Computed values

| crystal | space group | case | theory | remark | result |
|---|---|---|---|---|---|
| cesium actinium sulfide CsAcS2 | R3m, #160 | - | HSE06 | - | lattice constant a 4.449 Å; lattice constant c 24.64 Å; density 5.003 g/cm³; mean distance to the nearest neighbour 3.148 Å; shortest distance between two atoms 3.008 Å |
| Ti5Si2N3 | Immm, #71 | - | BEEF-vdW | - | energy of formation -1.05 eV/atom |
| Ru6Co6Cu3Ni intermetallic | Fmm2, #42 | - | PET-OMat-S (machine-learned potential) | - | energy of formation 0.20 eV/atom |
| lanthanum lead oxide La5Pb2O12 | C2/m, #12 | - | r2SCAN | - | elastic Debye temperature 331.7 K |
| Sc4IrPd3 intermetallic | P4/mmm, #123 | neutral palladium-on-scandium antisite defect (Pd_Sc) (next to 8 Pd and 6 Sc), 32-atom cell | PBEsol | - | density of states within about 0.4 eV of the Fermi level 0.618 states/eV per atom |
| Co3Si | P63/mmc | Ni substituting for Co, 1 in 18 | PBEsol | - | lattice constant a 4.896 Å; lattice constant c 3.907 Å; mean distance from the doped site to its 12 nearest neighbours 2.434 Å; change in volume per atom 0.186 % |
| hafnium platinum sulfide HfPt2S6 | R-3, #148 | 2D sheet, 3 layers | LDA | - | ionization energy 6.23 eV |
| scandium aluminum oxide ScAlO3 | P2_1/m, #11 | (010)-oriented surface, 9.7 Å film | r2SCAN | - | surface energy 1.66 J/m2 |
| gold silver germanide Au6Ag2Ge | Cmmm, #65 | (010)-oriented surface, 14.1 Å film | HSE06 | doubtful: it includes the strain energy of another functional's geometry | surface energy 0.91 J/m2 |
| Sr2LiAg3Al2Se8 | P2, #3 | - | PBEsol | - | density of states within about 0.4 eV of the Fermi level 0.294 states/eV per atom; energy of mixing from SrAg2AlSe4 and SrLi2AlSe4 in the I222 structure -8.578 meV/atom |
| Mo2VSe5Te | - | niobium replacing molybdenum (Nb_Mo) (next to 4 Se and 2 Te) in a sheet, 1 in 6 | PBEsol | doubtful | work function 5.38 eV |
| Sn2Ge3S2Se3 | Cm, #8 | gallium replacing germanium (Ga_Ge) (site 1 of 3), 1 in 9 | HSE06 | - | theoretical gap between filled and empty levels 0.000 eV |
| A15 Nb3Au | - | rhodium replacing gold (Rh_Au), 1 in 8 | vdW-DF-cx | doubtful: it includes the strain energy of another functional's geometry | substitution energy -0.59 eV |
| LiNbFeSn intermetallic | F-43m, #216 | (110)-oriented surface, 8.6 Å film | r2SCAN+rVV10 | - | work function 3.57 eV |
| Ca2BiSbO6 | R-3, #148 | - | PBEsol | - | lattice constant a 5.863 Å; lattice constant c 14.15 Å |
| cadmium mercury zinc telluride CdHg3ZnTe5 | Cm, #8 | neutral vacancy on the mercury sublattice (V_Hg) (site 1 of 3), 30-atom cell, from the pure elements | LDA | doubtful: it includes the strain energy of another functional's geometry | defect formation energy 2.02 eV |
| barium tantalum oxide BaTa5O8 | P4/m, #83 | - | optB86b-vdW | - | density of states within about 0.4 eV of the Fermi level 0.163 states/eV per atom |
| Sb2OSSe | C2/m | - | rVV10 | doubtful | hole mass (harmonic mean over directions) 0.574 m_e |
| Mg3Y3Ir2Al intermetallic | P31m, #157 | palladium replacing iridium (Pd_Ir), 1 in 6 | r2SCAN+rVV10 | - | density of states within about 0.4 eV of the Fermi level 0.591 states/eV per atom |
| CaMgYZn intermetallic | F-43m, #216 | (110)-oriented surface, 10.4 Å film | LDA | - | density of states within about 0.2 eV of the Fermi level 0.906 states/eV per atom |
| TaNb5Mo6 intermetallic | C2/m, #12 | manganese replacing niobium (Mn_Nb) (site 3 of 3), 1 in 10 | HSE06 | - | density of states within about 0.4 eV of the Fermi level 0.528 states/eV per atom |
| FePt3Ga | C2/c | (100) surface, 4.4 Å film | HISS | - | work function 5.07 eV |
| yttrium gallium antimonide Y6GaSb2 | P-62m, #189 | (10-10)-oriented surface, 14.1 Å film | PBEsol | - | work function 3.16 eV |
| cesium zinc arsenide CsZnAs | P-6m2, #187 | - | PET-OMat-S (machine-learned potential) | - | elastic constant C44 9.14 GPa; Poisson's ratio (Hill average) 0.246; longitudinal speed of sound in a polycrystal 3.170 km/s; transverse speed of sound in a polycrystal 1.841 km/s; elastic Debye temperature 191.5 K |
| HfPt2S3Se3 | P3m1 | P substituting for S (site 1 of 3), 1 in 12 | LDA | doubtful: it includes the strain energy of another functional's geometry | substitution energy 0.59 eV |
| (010) Rb2P2MnS6 surface | P2_1/c, #14 | 6.1 Å film | GAM | - | electron affinity 2.43 eV |
| Zr2Ta3Si4 | P21/c | (010) surface, 10.2 Å film | HSE06 | doubtful: it includes the strain energy of another functional's geometry | surface energy 2.73 J/m2 |
| FeGeOSe | Pca2_1, #29 | 2D sheet, 2 layers | vdW-DF-cx | not the ground state | net moment 1.00 μB/atom |
| BaAl4SeS6 | P1, #1 | middle pair | HSE06 | - | lattice constant a 5.949 Å; lattice constant b 6.303 Å; lattice constant c 15.13 Å; shortest distance between the two Se atoms 4.192 Å |
| Sr2YSbO6 | R-3, #148 | - | rVV10 | - | hole mass (harmonic mean over directions) 3.326 m_e |
| CaIrGa3 intermetallic | I4mm, #107 | (100)-oriented surface, 8.4 Å film | PBEsol | - | theoretical band gap 0.00 eV |
| indium gallium telluride InGaTe3 | P2_1/c, #14 | (001)-oriented surface, 22.1 Å film | PBEsol | - | electron affinity 4.41 eV |